DFT results

- (0 1 0)-oriented orthorhombic CuNbZrLi surface in Pmm2, no. 25, 10.9 Å slab: MACE-MPA-0 (machine-learned potential) surface energy 1.2 J/m^2
- monoclinic Ta₄ZrC₅ in C2/m, no. 12: PET-MAD-S 1.6 (machine-learned potential) V/N 11 Å^3/atom
- In2AlSb3 in I-4m2, Ga substituting for Al, 1 in 5: r²SCAN ΔE_sub 0.1 eV
- (0 0 1)-oriented monoclinic HfO₂ surface in P2₁/c, no. 14, 10.3 Å slab: PBE conduction band minimum below the vacuum level 3.5 eV; vs observed: HfO2 (phase not stated): electron affinity = 2.7 eV
- (112̄0)-oriented trigonal Sn₂AuNi surface in P3̄m1, no. 164, 8.3 Å slab: PBEsol density of states within about 0.2 eV of the Fermi energy 0.725 states/eV per atom
- YScIn2N4 in R3m, Ba substituting for Y, 1 in 4: PBEsol (remark: doubtful) ΔE_sub 5.5 eV
- alpha-quartz SiO2 in P3221, (0001) surface, 9.1 Å film: PBE ionization energy 8.1 eV; vs observed: SiO2 (amorphous): ionisation energy = 9.4 eV
- HfZrTi2O8 in Pm: PBEsol calculated bandgap energy 2.8 eV
- orthorhombic ZrBaO₃ in Cmmm, no. 65, neutral vacancy on the O sublattice (site 1 of 2), 30-atom supercell at +1.2% equibiaxial strain parallel to (110), pure elements as reservoirs: PBE E_form 6.5 eV
- (112̄0)-oriented hexagonal ordered Hf₀.₂₅Zr₀.₇₅N surface in P6̄m2, no. 187, 4.7 Å slab: PBEsol vacuum work function 3.7 eV
- rhombohedral LuGaO₃ in R3c, no. 161: PBEsol mass per unit volume 8.759 g cm⁻³, average nearest-neighbor distance ⟨dNN⟩ 1.982 angstrom, a 5.307 angstrom, cell parameter along the c axis 13.65 angstrom; vs observed: LuGaO3 (phase not stated): density = 8.8 g/cm³
- (112̄0)-oriented rhombohedral GaBiO₃ surface in R3c, no. 161, 5.5 Å slab: MACE-MPA-0 (machine-learned potential) surface energy 0.5 J/m^2
- (1 1 0)-oriented orthorhombic NiRu₃ surface in Pmmm, no. 47, 6.5 Å slab: PBEsol vacuum work function 5.2 eV
- cubic AlN in Fm3̄m, no. 225, Si substituting for Al, substitution level 1/16: PBE a 4.082 angstrom, average of the 6 shortest interatomic distances from the doping site 2.043 angstrom, ΔV_atom/V_atom 1.140 %
- (0001)-oriented dhcp Ag surface, 4.7 Å slab: PET-MAD-S 1.6 (machine-learned potential) surface energy 0.9 J/m^2; vs observed: Ag (Fm-3m): mean surface energy = 1.12 J/m² (at the melting point)
- orthorhombic Ti₂N₂O in Cmc2₁, no. 36: PBE lowest ω_opt(Γ) (< 0 if imaginary) 114.1 cm^-1